Computed values

Cr atom dissolved interstitially in amorphous InGaZnO4, defect charge +4, E_F at mid-gap, mean over cells (lowest-energy site in each) by r2SCAN+rVV10 on r2SCAN geometries (remark: not checked against measurements; a learned potential made the glass) -> solution energy (against bulk Cr) -3.92 eV, solution energy (against a free Cr atom) -7.67 eV
ZrC (Fm-3m), F trapped at a vacancy of C, F next to 6 Zr, including the vacancy's formation, F taken from F2 gas, removed C referred to the pure element by PBEsol on rescaled r2SCAN geometries (remark: not checked against measurements) -> solution energy (without zero-point energy) -3.58 eV, solution energy (with zero-point energy from r2SCAN) -3.57 eV
Ta4N3 (I4/mmm, No. 139), substitutional yttrium on the tantalum site (Y_{Ta}), ordered-vacancy NaCl-type structure, most stable of the symmetry-inequivalent sites by optB86b-vdW on r2SCAN geometries (remark: not checked against measurements) -> solution energy (against bulk Y and bulk Ta) -0.78 eV
Mo atom dissolved interstitially in amorphous TiSi2O6, defect charge +2, E_F at mid-gap, mean over cells (lowest-energy site in each) by PBEsol on r2SCAN geometries (remark: not checked against measurements; a learned potential made the glass; an electronic state is unsure) -> solution energy (against bulk Mo) 1.44 eV, solution energy (against a free Mo atom) -5.67 eV
TaN (P-62m, No. 189), substitutional tin on the tantalum site (Sn_{Ta}), most favorable crystallographically distinct site, rich conditions limited only by the pure elements or spontaneous vacancies, no other intermetallics or compounds included by optB86b-vdW on r2SCAN geometries (remark: not checked against measurements; may not be converged with the cell's size) -> solution energy (Ta-rich, Sn from bulk Sn) 3.96 eV, solution energy (N-rich, Sn from bulk Sn) 1.28 eV
interstitial Ag in OSG (SiCOH) (a quarter of bridging linkages CH2), q = 0, average of the lowest-energy sites of the cells by PBEsol on r2SCAN geometries (remark: not checked against measurements; the glass is a bond-switching model) -> solution energy (against bulk Ag) 2.87 eV, solution energy (against a free Ag atom) -0.22 eV
In atom dissolved interstitially in amorphous Ni55W45, atom relaxed after insertion at the largest voids, unweighted mean over sites by RPBE on r2SCAN geometries (remark: not checked against measurements; a learned potential made the glass) -> solution energy (against bulk In) 0.88 eV
Ni3Si (Pm-3m, No. 221), substitutional zirconium on the silicon site (Zr_{Si}) by PBEsol on r2SCAN geometries (remark: not checked against measurements) -> solution energy (against bulk Zr and bulk Si) 0.98 eV
ZrB2 (P6/mmm), Rh on B's site by optB86b-vdW on r2SCAN geometries (remark: not checked against measurements; may not be converged with the cell's size) -> solution energy (against bulk Rh and bulk B) 4.23 eV
TaC (Fm-3m, No. 225), interstitial niobium (Nb_{i}) by optB86b-vdW on r2SCAN geometries (remark: not checked against measurements) -> solution energy (against bulk Nb) 11.63 eV
TiSi (Pnma, No. 62), interstitial sulfur (S_{i}), most favorable position, S surrounded by 4 Ti and 4 Si atoms, with respect to S in gaseous S2 by r2SCAN+rVV10 on rescaled r2SCAN geometries (remark: not checked against measurements) -> solution energy (without zero-point energy) 2.25 eV, solution energy (with zero-point energy from r2SCAN) 2.29 eV
NbB2 (P6/mmm), Os on B's site by optB86b-vdW on r2SCAN geometries (remark: not checked against measurements) -> solution energy (against bulk Os and bulk B) 3.66 eV
Ti3SiC2 (P63/mmc, No. 194), O bound to the Ti vacancy, O–vacancy complex on the most favourable inequivalent Ti site, 3-fold Ti coordination, with one Si displaced from its own site into an Ti site, with vacancy formation, O drawn from H2O giving off H2, Ti reservoir the pure element by RPBE on rescaled r2SCAN geometries (remark: not checked against measurements) -> solution energy (without zero-point energy) 3.55 eV, solution energy (with zero-point energy from r2SCAN) 3.34 eV
NiSi (Pnma, No. 62), Br bound to the Ni vacancy, Br coordination: 5 Ni + 3 Si, one Si shifted from Si site to Ni site, includes vacancy creation, Br source: HBr (H2 evolved), reference for removed Ni: pure element by PBEsol on rescaled r2SCAN geometries (remark: not checked against measurements) -> solution energy (without zero-point energy) 5.74 eV, solution energy (with zero-point energy from r2SCAN) 5.74 eV
Al3Nb (I4/mmm, No. 139), substitutional beryllium on the niobium site (Be_{Nb}), Δμ_i ≤ 0 and vacancy E_f ≥ 0 as the only bounds on the rich limits, no limits from other compounds by optB86b-vdW on r2SCAN geometries (remark: not checked against measurements) -> solution energy (Nb-rich, Be from bulk Be) 3.55 eV, solution energy (Al-rich, Be from bulk Be) 1.88 eV
MgAl2O4 (amorphous), one He atom, most favorable site in one cell, center to nearest glass atom 2.67 Å before insertion, shortest contact after insertion 2.69 Å for He–O by rev-vdW-DF2 on r2SCAN+rVV10 geometries (remark: not checked against measurements; a learned potential made the glass) -> solution energy (from the free gas, negative if bound) 0.06 eV
MoC (P-6m2, No. 187), substitutional manganese on the molybdenum site (Mn_{Mo}), Δμ_i ≤ 0 and vacancy E_f ≥ 0 as the only bounds on the rich limits, no limits from other compounds by r²SCAN (remark: not checked against measurements) -> solution energy (Mo-rich, Mn from bulk Mn) 1.49 eV, solution energy (C-rich, Mn from bulk Mn) 1.06 eV
AlSc (Pm-3m, No. 221), substitutional yttrium on the aluminum site (Y_{Al}), Δμ_i ≤ 0 and vacancy E_f ≥ 0 as the only bounds on the rich limits, no limits from other compounds by RPBE on r2SCAN geometries (remark: not checked against measurements) -> solution energy (Sc-rich, Y from bulk Y) 0.70 eV, solution energy (Al-rich, Y from bulk Y) 1.56 eV
AlIr (Pm-3m, No. 221), Br bound to the Al vacancy, Br coordinated by 8 Ir and 6 Al, vacancy formation energy included, Br referenced to Br2 gas and removed Al to elemental Al by r2SCAN+rVV10 on rescaled r2SCAN geometries (remark: not checked against measurements; the real crystal is probably full of vacancies, unlike this ideal one) -> solution energy (without zero-point energy) 6.94 eV, solution energy (with zero-point energy from r2SCAN) 6.96 eV
an extra La atom in porous organosilicate glass (SiCOH) with two methyl groups to three Si, charge +1, Fermi level at mid-gap, mean over cells' lowest sites by r2SCAN+rVV10 on r2SCAN geometries (remark: not checked against measurements; the glass is a bond-switching model) -> solution energy (against bulk La) -0.87 eV, solution energy (against a free La atom) -5.08 eV
TiTaN2 (I41/amd), Cr on Ti's site, an ordered alloy by PBEsol on r2SCAN geometries (remark: not checked against measurements) -> solution energy (against bulk Cr and bulk Ti) 3.10 eV
CoSi2 (Fm-3m), interstitial H, most stable site, H taken from H2 gas by PBEsol on rescaled r2SCAN geometries (remark: not checked against measurements) -> solution energy (without zero-point energy) 0.67 eV, solution energy (with zero-point energy from r2SCAN) 0.75 eV
AuAl2 (Fm-3m), Sn on Al's site by optB86b-vdW on r2SCAN geometries (remark: not checked against measurements) -> solution energy (against bulk Sn and bulk Al) 0.92 eV
MgSiO3 (amorphous), one Kr atom, most favorable site in one cell, center to nearest glass atom 2.23 Å before insertion, shortest contact after insertion 2.92 Å for Kr–O by r2SCAN+rVV10 (remark: not checked against measurements; a learned potential made the glass; bonds of the glass change) -> solution energy (from the free gas, negative if bound) 0.34 eV, zero-point correction to the solution energy 0.02 eV